Simulation summary

Calculations on an In atom (bonded to 5 O; 3.79 Å from the defect) at an O vacancy holding one H (charge +1; as H on metal; the missing O was bonded to 3 In; nearest metals In at 2.0 Å, In at 2.3 Å, In at 2.3 Å, Zn at 3.0 Å and In at 3.4 Å) in non-crystalline In-Zn oxide of metal composition In:Zn = 5:1 with r2SCAN (remark: not checked against measurements; a learned potential made the glass; without the cell's charged background, about 0.2 eV higher per unit of positive charge; with the core hole its sign may differ) yield an initial-state indium 1s core-electron binding energy minus its mean value in the film without defects of 0.50 eV and an In 1s BE shift (initial state only, same atom, defective minus pristine) of 0.13 eV.
With r2SCAN, we obtain for an In atom (with a share of the trapped electrons; neighbours O at 2.12, 2.16, 2.18 and 2.44 Å; nearest metal Ga at 2.70 Å; 1.44 Å from the defect) at an O vacancy with one H 2.9 Å away (charge -1; as H on metal; the missing O was bonded to 2 In, 1 Ga and 1 Zn; the metals nearest to the vacant site are In at 1.4 Å, Ga at 1.7 Å, In at 2.5 Å, Zn at 2.5 Å and In at 3.6 Å) in a-InGaZnO (In:Ga:Zn = 3:1:1) (remark: not checked against measurements; a learned potential made the glass; metals trap two of the electrons, and in HSE06 such forms are almost never as stable as charge +1; without the cell's charged background, about 0.2 eV higher per unit of positive charge; with the core hole its sign may differ) an initial-state indium 1s core-electron binding energy minus its mean value in the film without defects of 0.24 eV and an In 1s BE shift (initial state only, same atom, defective minus pristine) of 0.59 eV.